| formula | space group | system | measured | theory | theoretical largest gap near E_F [eV] | theoretical energy of the lowest unoccupied state relative to the highest occupied state [eV] |
|---|---|---|---|---|---|---|
| rhombohedral BaTiO3 | R3m | Ca substituting for Ba, 1 in 9 | undoped BaTiO3 (perovskite): band gap 3.4 eV (thermal gap (electron-hole ionisation enthalpy), extrapolated to 0 K) | HSE06 | 4.057 | 4.057 |
| rhombohedral RbTlS | R3m, rhombohedral | neutral Tl-on-Rb antisite, supercell of 36 atoms | - | EV93 | 1.907 | 1.907 |
| monoclinic BaCO₃ | - | - | - | GW (G₀W₀@HSE06) | 7.078 | 7.078 |
| triclinic FePO₄ | P1̄, triclinic | - | - | r2SCAN | 2.151 | 2.151 |